Simulation summary

* gaseous MoH2F3, name: trifluorodihydridomolybdenum: G0W0@ωB97X-D3(BJ)//ωB97X-D3(BJ) (remark: not checked against measurements) binding energy of occupied level 13, counted from the highest, with levels of like energy grouped 36.9 eV
* gaseous CoOCl, name: chlorooxocobalt: G0W0@ωB97X-D3(BJ)//ωB97X-D3(BJ) (remark: not checked against measurements) binding energy of occupied level 13, counted from the highest, with levels of like energy grouped 16.4 eV, binding energy of occupied level 14, counted from the highest, with levels of like energy grouped 24.6 eV, binding energy of occupied level 15, counted from the highest, with levels of like energy grouped 27.9 eV, binding energy of occupied level 16, counted from the highest, with levels of like energy grouped 30.2 eV
* gaseous RuF(NH2), name: amidofluororuthenium: G0W0@ωB97X-D3(BJ)//ωB97X-D3(BJ) (remark: not checked against measurements) binding energy of occupied level 13, counted from the highest, with levels of like energy grouped 14.8 eV, binding energy of occupied level 14, counted from the highest, with levels of like energy grouped 15.7 eV, binding energy of occupied level 15, counted from the highest, with levels of like energy grouped 16.4 eV, binding energy of occupied level 16, counted from the highest, with levels of like energy grouped 16.8 eV, binding energy of occupied level 17, counted from the highest, with levels of like energy grouped 25.9 eV, binding energy of occupied level 18, counted from the highest, with levels of like energy grouped 26.4 eV
* gaseous IrCl(PF3)2, name: chlorobis(trifluorophosphine)iridium: G0W0@ωB97X-D3(BJ)//ωB97X-D3(BJ) (remark: not checked against measurements) binding energy of occupied level 13, counted from the highest, with levels of like energy grouped 19.2 eV, binding energy of occupied level 14, counted from the highest, with levels of like energy grouped 19.9 eV, binding energy of occupied level 15, counted from the highest, with levels of like energy grouped 20.2 eV, binding energy of occupied level 16, counted from the highest, with levels of like energy grouped 20.4 eV, binding energy of occupied level 17, counted from the highest, with levels of like energy grouped 23.2 eV, binding energy of occupied level 18, counted from the highest, with levels of like energy grouped 23.5 eV
* gaseous BBr3(thf), name: tribromo(tetrahydrofuran)boron: G0W0@ωB97X-D3(BJ)//ωB97X-D3(BJ) binding energy of occupied level 13, counted from the highest, with levels of like energy grouped 16.0 eV, binding energy of occupied level 14, counted from the highest, with levels of like energy grouped 16.4 eV, binding energy of occupied level 15, counted from the highest, with levels of like energy grouped 16.8 eV, binding energy of occupied level 16, counted from the highest, with levels of like energy grouped 18.6 eV, binding energy of occupied level 17, counted from the highest, with levels of like energy grouped 19.4 eV
* gaseous SeO2Cl, name: chlorodioxoselenium: G0W0@ωB97X-D3(BJ)//ωB97X-D3(BJ) (remark: not checked against measurements) binding energy of occupied level 13, counted from the highest, with levels of like energy grouped 16.7 eV, binding energy of occupied level 14, counted from the highest, with levels of like energy grouped 20.9 eV, binding energy of occupied level 15, counted from the highest, with levels of like energy grouped 21.6 eV, binding energy of occupied level 16, counted from the highest, with levels of like energy grouped 26.6 eV, binding energy of occupied level 17, counted from the highest, with levels of like energy grouped 30.3 eV, binding energy of occupied level 18, counted from the highest, with levels of like energy grouped 31.1 eV
* gaseous Mn(OH)(Me-amd), name: (N,N'-dimethylacetamidinato)(hydroxo)manganese: G0W0@ωB97X-D3(BJ)//ωB97X-D3(BJ) (remark: not checked against measurements) binding energy of occupied level 13, counted from the highest, with levels of like energy grouped 11.7 eV, binding energy of occupied level 14, counted from the highest, with levels of like energy grouped 11.7 eV, binding energy of occupied level 15, counted from the highest, with levels of like energy grouped 12.6 eV, binding energy of occupied level 16, counted from the highest, with levels of like energy grouped 13.6 eV, binding energy of occupied level 17, counted from the highest, with levels of like energy grouped 13.7 eV, binding energy of occupied level 18, counted from the highest, with levels of like energy grouped 14.0 eV
* gaseous TiF4(SMe2), name: (dimethyl sulfide)tetrafluorotitanium: G0W0@ωB97X-D3(BJ)//ωB97X-D3(BJ) (remark: not checked against measurements) binding energy of occupied level 13, counted from the highest, with levels of like energy grouped 16.1 eV, binding energy of occupied level 14, counted from the highest, with levels of like energy grouped 16.4 eV, binding energy of occupied level 15, counted from the highest, with levels of like energy grouped 20.6 eV, binding energy of occupied level 16, counted from the highest, with levels of like energy grouped 23.8 eV, binding energy of occupied level 17, counted from the highest, with levels of like energy grouped 26.1 eV, binding energy of occupied level 18, counted from the highest, with levels of like energy grouped 35.7 eV
* gaseous Ti(OiPr), name: isopropoxotitanium: G0W0@ωB97X-D3(BJ)//ωB97X-D3(BJ) (remark: not checked against measurements; a ground state's spin is unsure) binding energy of occupied level 13, counted from the highest, with levels of like energy grouped 29.5 eV
* gaseous TiCpCl, name: chloro(cyclopentadienyl)titanium: G0W0@ωB97X-D3(BJ)//ωB97X-D3(BJ) (remark: not checked against measurements) binding energy of occupied level 13, counted from the highest, with levels of like energy grouped 23.3 eV, binding energy of occupied level 14, counted from the highest, with levels of like energy grouped 27.5 eV
* gaseous MoPhCl5, name: pentachloro(phenyl)molybdenum: G0W0@ωB97X-D3(BJ)//ωB97X-D3(BJ) (remark: not checked against measurements) binding energy of occupied level 13, counted from the highest, with levels of like energy grouped 14.1 eV, binding energy of occupied level 14, counted from the highest, with levels of like energy grouped 14.3 eV, binding energy of occupied level 15, counted from the highest, with levels of like energy grouped 14.5 eV, binding energy of occupied level 16, counted from the highest, with levels of like energy grouped 14.9 eV, binding energy of occupied level 17, counted from the highest, with levels of like energy grouped 15.8 eV, binding energy of occupied level 18, counted from the highest, with levels of like energy grouped 17.6 eV
* gaseous ZrCp2Cl, name: chlorobis(cyclopentadienyl)zirconium: G0W0@ωB97X-D3(BJ)//ωB97X-D3(BJ) (remark: not checked against measurements) binding energy of occupied level 13, counted from the highest, with levels of like energy grouped 18.2 eV, binding energy of occupied level 14, counted from the highest, with levels of like energy grouped 22.7 eV, binding energy of occupied level 15, counted from the highest, with levels of like energy grouped 22.9 eV, binding energy of occupied level 16, counted from the highest, with levels of like energy grouped 27.0 eV, binding energy of occupied level 17, counted from the highest, with levels of like energy grouped 35.4 eV, binding energy of occupied level 18, counted from the highest, with levels of like energy grouped 36.1 eV
* gaseous ZrCl3(OSiMe3), name: trichloro(trimethylsiloxo)zirconium: G0W0@ωB97X-D3(BJ)//ωB97X-D3(BJ) (remark: not checked against measurements) binding energy of occupied level 13, counted from the highest, with levels of like energy grouped 17.0 eV, binding energy of occupied level 14, counted from the highest, with levels of like energy grouped 22.5 eV, binding energy of occupied level 15, counted from the highest, with levels of like energy grouped 23.4 eV, binding energy of occupied level 16, counted from the highest, with levels of like energy grouped 24.4 eV, binding energy of occupied level 17, counted from the highest, with levels of like energy grouped 29.6 eV, binding energy of occupied level 18, counted from the highest, with levels of like energy grouped 38.5 eV
* gaseous SiF2(NCO), name: difluoro(isocyanato)silicon: G0W0@ωB97X-D3(BJ)//ωB97X-D3(BJ) (remark: not checked against measurements) binding energy of occupied level 13, counted from the highest, with levels of like energy grouped 21.2 eV, binding energy of occupied level 14, counted from the highest, with levels of like energy grouped 29.9 eV, binding energy of occupied level 15, counted from the highest, with levels of like energy grouped 34.9 eV, binding energy of occupied level 16, counted from the highest, with levels of like energy grouped 37.8 eV, binding energy of occupied level 17, counted from the highest, with levels of like energy grouped 38.3 eV
* gaseous TiF4(OMe2), name: (dimethyl ether)tetrafluorotitanium: G0W0@ωB97X-D3(BJ)//ωB97X-D3(BJ) (remark: not checked against measurements) binding energy of occupied level 13, counted from the highest, with levels of like energy grouped 18.0 eV, binding energy of occupied level 14, counted from the highest, with levels of like energy grouped 22.5 eV, binding energy of occupied level 15, counted from the highest, with levels of like energy grouped 24.7 eV, binding energy of occupied level 16, counted from the highest, with levels of like energy grouped 33.3 eV, binding energy of occupied level 17, counted from the highest, with levels of like energy grouped 35.8 eV
* gaseous PH2Ph, name: phenylphosphine: G0W0@ωB97X-D3(BJ)//ωB97X-D3(BJ) (remark: not checked against measurements) binding energy of occupied level 13, counted from the highest, with levels of like energy grouped 20.7 eV, binding energy of occupied level 14, counted from the highest, with levels of like energy grouped 23.7 eV, binding energy of occupied level 15, counted from the highest, with levels of like energy grouped 26.5 eV
* gaseous TaF5(OH2), name: aquapentafluorotantalum: G0W0@ωB97X-D3(BJ)//ωB97X-D3(BJ) (remark: not checked against measurements) binding energy of occupied level 13, counted from the highest, with levels of like energy grouped 36.8 eV
* gaseous NiClBr, name: bromochloronickel: G0W0@ωB97X-D3(BJ)//ωB97X-D3(BJ) (remark: not checked against measurements) binding energy of occupied level 13, counted from the highest, with levels of like energy grouped 15.9 eV, binding energy of occupied level 14, counted from the highest, with levels of like energy grouped 24.2 eV, binding energy of occupied level 15, counted from the highest, with levels of like energy grouped 25.0 eV
* gaseous ReI3, name: rhenium triiodide: G0W0@ωB97X-D3(BJ)//ωB97X-D3(BJ) (remark: not checked against measurements) binding energy of occupied level 13, counted from the highest, with levels of like energy grouped 11.2 eV, binding energy of occupied level 14, counted from the highest, with levels of like energy grouped 11.6 eV, binding energy of occupied level 15, counted from the highest, with levels of like energy grouped 11.6 eV, binding energy of occupied level 16, counted from the highest, with levels of like energy grouped 11.9 eV, binding energy of occupied level 17, counted from the highest, with levels of like energy grouped 12.2 eV, binding energy of occupied level 18, counted from the highest, with levels of like energy grouped 12.4 eV